Calculations on lanthanum orthoferrite (LaFeO3) (start: r²SCAN) with G₀W₀@r2SCAN yield a band gap by G0W0 from r2SCAN of 2.84 eV, a least direct gap within one spin by G0W0 from r2SCAN of 2.86 eV, a splitting of the conduction edge between the spins by G0W0 from r2SCAN of 0.00 eV and a splitting of the valence edge between the spins by G0W0 from r2SCAN of 0.00 eV.